DFT results

Crystal; Symmetry; Method; E_f [eV per atom]
SrAg2Si2; No. 139; DFT-r2SCAN; -0.31
Y6AsN2S2; No. 12; DFT-r2SCAN; -1.79
BaAgSeI; No. 166; r²SCAN+rVV10; -1.36
Cs3NaIn2Br6; No. 12; r²SCAN+rVV10; -1.50
Tl2CuMn2Se6; No. 12; DFT-r2SCAN; -0.48
Sr2Pt4Al3Sn; No. 115; DFT-r2SCAN; -1.00
Pr3Si2O8Cl; No. 15; DFT-r2SCAN; -3.43
NbFeNi14; P4/mmm; DFT-r2SCAN; -0.05
SrCa2Po3; Immm; r²SCAN+rVV10; -1.67
TiRhPt6; No. 123; DFT-r2SCAN; -0.46
AgFeBr4; No. 112; r²SCAN+U+rVV10; -0.55
Na2SrHgSb2; No. 26; r²SCAN+rVV10; -0.71
TlAgFe2Br8; No. 12; r²SCAN+U+rVV10; -0.65
Dy3Fe2Si3; Cmcm; DFT-r2SCAN; -0.65
Mg2Cu2In; No. 12; DFT-r2SCAN; -0.10
Sr2LaBiO6; No. 12; DFT-r2SCAN; -2.57